* monoclinic bismuth iron molybdate, temperature: 600: Boltzmann equation in r2SCAN+U (remark: without scattering by spins) average lattice thermal conductivity at 600 K from the Boltzmann transport equation with r2SCAN+U 1.11 W/mK, lattice thermal conductivity along the least conductive direction at 600 K (BTE, r2SCAN+U) 0.93 W/mK, lattice thermal conductivity anisotropy κ_max/κ_min at 600 K (r2SCAN+U, BTE) 1.42